- HfAsP (space group #129), Zr dopant on a Hf site (ZrHf), 1 out of 8: r2SCAN meta-GGA (remark: doubtful: the cells may differ in a second way, such as a distortion that only some of them made, so their differences needn't come from the stated change) energy of substitution -0.32 eV
- CdHg2ZnTe4 (space group P-42m), B substituting for Zn, 1 in 4: DFT (PBEsol) (remark: doubtful) energy of substitution 2.61 eV
- Ta3V2N5 (space group P-6m2), C substituting for N (site 1 of 3), 1 in 20: HSE06 hybrid DFT energy of substitution 1.84 eV
- Sr₂MgAu₄In₃ (space group #21), Li dopant on an Au site (LiAu) (site 1 of 3), 1 out of 12: DFT (PBEsol) energy of substitution 0.17 eV
- Ga3AlP2Sb2 (space group Cmm2), Sn substituting for Ga (site 2 of 2), 1 in 12: N12 (remark: doubtful: it includes the strain energy of another functional's geometry) energy of substitution 1.19 eV
- Ba₄BiSe₂ (space group #141), P dopant on a Se site (PSe), 1 out of 8: vdW-DF2 (remark: doubtful: it includes the strain energy of another functional's geometry) energy of substitution 0.93 eV
- CaLaPt₄ (space group #216), Ni dopant on a Pt site (NiPt), 1 out of 16: MACE-MPA-0 (machine-learned potential) energy of substitution 0.83 eV
- damiaoite (PtIn₂), Hf dopant on an In site (HfIn), 1 out of 16: HSE06 hybrid DFT (remark: doubtful) energy of substitution -0.48 eV